formula  space group  case  functional  remark  average electron effective mass [m_e]
YAl4BN6  P3m1, #156  at 3 GPa  r2SCAN  -  1.84
CdInAlO4  R3m  -  PBE+D3(BJ)  -  0.22
cubic ZrO2  -  -  PBE  -  0.81
Na3PAs2Br2  Fmm2, #42  -  r²SCAN+rVV10  -  1.26
SrIn2S4  Cccm  -  PBE  -  0.27
MoSeTe  P6_3mc, #186  -  PBE+D3(BJ)  -  0.49
Li2NbAsO6  R3, #146  -  PW91  -  1.16
YScGa4N6  Cm, #8  -0.8% biaxial strain in the (100) plane  r2SCAN  -  0.55
Zr2TiGeO8  Cm, #8  +3% biaxial strain in the (100) plane, other dimensions held  LDA  doubtful  1.44
CsNaCl2  Cmcm, #63  -  PBEsol  -  0.40
WMo3O12  Pm  -  r²SCAN+SOC  -  0.96
Al5PAs2Sb2  R3m, #160  -  revTPSS  -  0.33
demicheleite-(Br) (BiSBr)  Pnma  +2.25% uniaxial strain along [010]  PBE+D3  -  0.39
InGaAlAs3  Imm2  -  PBEsol  -  0.04
ScInGa2O6  P3m1, #156  +0.5% biaxial strain in the (0001) plane  PBEsol  -  0.23
SrC2N2Se2  C2/c, #15  -  PBEsol  doubtful  1.49
GeTi3O8  P312, #149  -1.5% uniaxial strain along [0001]  GFN1-xTB (tight binding)  -  2.29
Rb2HgF4  I4/mmm, #139  -  LAK  -  0.59
CaMgAsBr  Pmm2, #25  -  AM05  -  0.21
AgLi3H8N4  I-4, #82  +3% biaxial strain in the (001) plane, other dimensions held  AM05  -  0.50
Ta3SbO10  Pm, #6  -  PBE  -  0.63
B8N7P  Fmm2, #42  -  GFN1-xTB (tight binding)  -  0.59
CsLaZr2O6  Amm2, #38  -3% uniaxial strain along [010], other dimensions held  r2SCAN  -  0.63
Ge5SiN8  I-4, #82  +2% biaxial strain in the (001) plane  PBEsol  -  0.24
BiInSb4Te9  -  ultrathin sheet, -1.6% biaxial strain in its plane  PBEsol  -  0.45
Ga2NCl  -  ultrathin sheet  PBE  -  0.28
barium monoferrite (BaFe2S4)  -  +0.8% biaxial strain in the (001) plane  r²SCAN+rVV10  doubtful  3.08
In2ClBr  Amm2, #38  -  PBEsol  -  0.20
In3GaSe3S  P3m1, #156  +3% biaxial strain in the (0001) plane  r²SCAN+rVV10  -  0.08
Ba2BiTaO6  Fm-3m, #225  -  LDA  -  0.74
Hf3N4  I-43d, #220  -  r²SCAN+rVV10  -  0.56
RbLiF2  C2/c, #15  -1% uniaxial strain along [100]  PBE  -  0.54